Mg1 Mo2 O4 (Fd3̄m) | r2SCAN+DMFT at 600 K | share of a single magnetic ion species in the poorer gap edge's states by dynamical mean field theory (DMFT): 0.00 %
Al1 F5 Fe1 (Immm) | PBEsol+DMFT at 600 K | share of a single magnetic ion species in the poorer gap edge's states by dynamical mean field theory (DMFT): 94 %
Ni1 O4 S1 (Cmcm) | PBEsol+DMFT at 600 K | share of a single magnetic ion species in the poorer gap edge's states by dynamical mean field theory (DMFT): 68 %
spinel Ni₂GeO₄ | r2SCAN+DMFT at 600 K | share of a single magnetic ion species in the poorer gap edge's states by dynamical mean field theory (DMFT): 0.00 %